Q: What does r2SCAN on r2SCAN+rVV10 geometries give for an O atom (bonded to Mo, and to Hf of the surface) of intact adsorbed MoO2Cl2 on hydroxyl-covered monoclinic HfO2(001) with a bridging OH density of 7.6 × 10¹⁴ cm⁻² (at a coverage of 0.95/nm²)?
A: The net Bader charge of the oxygen atom in the ground state is -0.92 e, the Bader charge on O in the core-hole state, including the charge of the hole is -0.63 e and the Bader electrons gained by the adsorbate upon core-hole creation (overestimates the charge transfer) is 0.28.